Computed values

## B1 MgO, Ti at the Mg position next to a H interstitial defect, charge -1, spin 1, about C3v symmetry, nucleus: Mg with 1 H at 1.79 Å and 6 O at 2.12 to 2.24 Å, 2.84 Å from the atom with the most spin, mean of 3 alike
HSE06 results
²⁵Mg quadrupolar coupling constant C<sub>Q</sub>: -5.74 MHz
asymmetry parameter of the electric-field-gradient (EFG) tensor: 0.12
site spin magnetisation (Voronoi-cell integration): 0.011 electrons
local p-channel spin population (PAW-sphere projection): 0.001 electrons
d-projected spin magnetization within the atom's PAW sphere: 0.001 electrons